Calculations on the (101) surface of FeIn2Se4 (I-42m) (5.1 Å film) with DFT (PBEsol) yield a surface energy σ of 0.3 J/m².

With PBEsol+DMFT, we obtain for Nb substituting for Ge in Ga2GeO5 (Pnnm) (1 in 4) a largest lasting magnetic moment of any d shell in the paramagnetic regime of 0.893 Bohr magnetons and a largest equal-time local magnetic moment of any d shell of 1.494 Bohr magnetons.

Calculations on the (110) face of CaMgAgGa intermetallic (F$\bar{4}$3m) (7.3 Å film) with DFT-LDA (remark: doubtful: it includes the strain energy of another functional's geometry) yield a surface energy σ of 0.9 J/m².

Calculations on BaLaFeBiO6 (Cm) with DFT (PBEsol) yield a density of states within about 0.4 eV of the Fermi energy of 0.294 states/eV per atom, a near-E$_F$ spin polarization of -11.82 % and a max. atomic spin moment m$_s$ of 3.292 Bohr magnetons.